First-principles data

We ran HSE06 on o-HfO2 (Pca2_1) and found that its calculated energy gap is 6.01 eV. As measured, HfO2 (phase not stated) has a band gap of 5.8 eV (approximate value). We ran HSE06 on NbNi2Si2 (I4/mmm) and found that its calculated energy gap is 0.00 eV. When Ag3KSe4Sn (P-43m) is calculated with GAM, the calculated energy gap is 0.92 eV. When In2PdRh (Fm-3m) is calculated with HSE06, the calculated energy gap is 0.00 eV. When zincblende CdS ([110], [001] shear strain component = +3%) is calculated with WC, the calculated energy gap is 0.86 eV. Measurements on unstrained CdS (cubic, F-43m) find a band gap of 2.41 eV. When Mo4NbZr (P-3m1) (with the lattice vectors of WNbMo4) is calculated with HSE06, the calculated energy gap is 0.00 eV. When Bi2CaGa2O7 (R32) is calculated with HISS, the calculated energy gap is 4.91 eV. We ran HISS on Rh3Sn (I4/mmm) and found that its calculated energy gap is 0.00 eV. We ran r2SCAN on CaCuFTe (P4/nmm) ((001) biaxial strain, ε = +0.75%) and found that its calculated energy gap is 2.22 eV. When Al2InN5Sc2 (R3m) is calculated with HISS, the calculated energy gap is 2.53 eV. When C2SiTi (P-4m2) (uniaxial strain ∥ [100]: +2.4%, transverse dimensions constant) is calculated with HSE06, the calculated energy gap is 1.71 eV. When Fr4Na4SeTe3 (I4mm) (uniaxial strain ∥ [110]: +3%) is calculated with HISS, the calculated energy gap is 2.68 eV. We ran PBEsol on F6MgZn2 (P-31m) (at p = 12 GPa) and found that its calculated energy gap is 4.68 eV. We ran PBEsol+DMFT on BaCoIrO6 (P312) and found that its calculated energy gap is 0.00 eV. When AsCu3S2Se2 (C2) is calculated with HSE03 (remark: doubtful), the calculated energy gap is 0.58 eV. When Ba2CuNPt (P4/mmm) is calculated with PBEsol+SOC, the calculated energy gap is 0.00 eV.